Q: What does r2SCAN on r2SCAN+rVV10 geometries give for an N atom (in N2; bonded to N) of reacted N2O (split into N2 (on Ti) and O (on Ti)) on pristine TiN(100) (coverage 0.86 per nm²) (remark: other products may be lower)?
A: The Bader charge of N (ground state) is 0.24 e, the Bader charge of N (with the core hole, counting its charge) is -0.66 e and the adsorbate's gain of Bader electrons with the core hole (which overstates the charge transfer) is 1.09.

Task: estimate the DFT-r2SCAN result for an N atom (bonded to 6 Ti at 2.09 to 2.13 Å; 3.0 Å from the defect's centre; 2.1 Å into the electrode from the electrode's outer plane against the amorphous HfO2) at O on N's site (4.2 Å into the electrode from the electrode's outer plane against the amorphous HfO2) in a stack of MIM capacitor with TiN(001) electrodes, amorphous HfO2 and amorphous SiO2 dielectrics and 1.7 added O per nm² (remark: one small model of the interface).
Answer: Bader charge of N (ground state) -1.85 e

Task: estimate the r2SCAN on r2SCAN+rVV10 geometries result for an N atom (bonded to 2 C and Hf, and to Hf of the surface; one of 2 alike) of intact adsorbed Hf(NMe2)4 on bare monoclinic-phase HfO2 (-111) substrate (coverage 0.76 per nm²).
Answer: Bader charge of N (ground state) -1.31 e, Bader charge of N (with the core hole, counting its charge) -1.22 e, adsorbate's gain of Bader electrons with the core hole (which overstates the charge transfer) 0.21 and range of the initial-state N 1s shifts over the like atoms (highest less lowest) 0.34 eV

Task: estimate the r2SCAN on r2SCAN+rVV10 geometries result for an N atom (in C4H12N2Sn; bonded to 2 C and Sn) of the adsorbed product of the step O-Sn(NMe2)3* + H → O-Sn(NMe2)2* + HNMe2 (earlier: Sn(NMe2)4 binds at O-H and loses NMe2 as HNMe2) on low-cristobalite SiO2 (101) facet terminated by single silanols at 4.9/nm² (coverage 0.61 per nm²) (remark: the product may have lower forms).
Answer: Bader charge of N (ground state) -1.12 e, Bader charge of N (with the core hole, counting its charge) -1.19 e, local spin moment of N (ground state) 0.35 μB, local spin moment of N (with the core hole) 0.03 μB and adsorbate's gain of Bader electrons with the core hole (which overstates the charge transfer) 0.17

Task: estimate the r2SCAN on r2SCAN+rVV10 geometries result for an N atom (bonded to O, and to Ru of the surface) of intact adsorbed NO on Ru(0001) slab with an ordered (2×2) overlayer of O adatoms in threefold hcp positions (¼ monolayer) (coverage 0.99 per nm²).
Answer: Bader charge of N (ground state) 0.19 e, Bader charge of N (with the core hole, counting its charge) -0.33 e and adsorbate's gain of Bader electrons with the core hole (which overstates the charge transfer) 1.09

Q: What does r2SCAN on r2SCAN+rVV10 geometries give for a surface N atom (bonded to 2 H and 2 Si; donating 2 H bonds to N; 1.4 Å below the adsorbate-free surface's top heavy atom) beside the adsorbed product of the step N-H* + MoCl5 → N-MoCl4* + HCl on NH2- and NH-covered beta-phase Si3N4(0001) (6.0 and 6.0 per nm², respectively) (coverage 0.67 per nm²) (remark: the product may have lower forms)?
A: The Bader charge of N (ground state) is -1.81 e and the Bader charge of N (with the core hole, counting its charge) is -1.56 e.

Q: What does r2SCAN on r2SCAN+rVV10 geometries give for an N atom (in C5H15N2Si; bonded to 2 C and Si) of reacted SiMe2(NMe2)2 (split into C5H15N2Si (on Mo) and CH3 (on Mo)) on clean Mo(110) (coverage 0.89 per nm²) (remark: other products may be lower; the hole is probably overscreened in this small cell)?
A: The Bader charge of N (with the core hole, counting its charge) is -1.31 e and the adsorbate's gain of Bader electrons with the core hole (which overstates the charge transfer) is 0.60.

Task: estimate the DFT-r2SCAN result for the bound vacancy–nitrogen pair in Rh in Fm-3m (N next to 5 Rh).
Answer: Bader charge of N -0.83 e and Bader volume of N 8.1 Å³

Task: estimate the DFT-r2SCAN result for the C–N complex (C_O–N_O) in alpha-Al2O3 in R-3c (charge +3, atom: N with 1 C at 1.29 Å and 3 Al at 1.93 to 2.15 Å, part of the defect).
Answer: Bader charge of N (ground state) -1.79 e

Task: estimate the r2SCAN on r2SCAN+rVV10 geometries result for an N atom (in C9H24HfN3; bonded to 2 C and Hf) of the adsorbed product of the step Hf(NEtMe)4 → Hf(NEtMe)3* + NEtMe* on bare monoclinic ZrO2(-111) (coverage 0.75 per nm²) (remark: the product may have lower forms).
Answer: Bader charge of N (ground state) -1.30 e, Bader charge of N (with the core hole, counting its charge) -1.20 e and adsorbate's gain of Bader electrons with the core hole (which overstates the charge transfer) 0.23

Q: What does DFT-r2SCAN give for interstitial Al (Al_i) in w-AlN (charge +1, atom: N with 5 Al at 1.91 to 2.13 Å, 1.9 Å from the defect)?
A: The Bader charge of N (ground state) is -2.46 e and the change in the Bader charge of N (from the perfect crystal) is -0.06 e.

Task: estimate the r2SCAN on r2SCAN+rVV10 geometries result for a surface N atom (bonded to 3 Ga, and to Hf of the adsorbate; level with the adsorbate-free surface's top heavy atom) beside the adsorbed product of the step Hf(NMe2)4 → Hf(NMe2)3* + NMe2* on bare GaN(10-10) (coverage 1.01 per nm²) (remark: the product may have lower forms).
Answer: Bader charge of N (ground state) -1.63 e and Bader charge of N (with the core hole, counting its charge) -1.35 e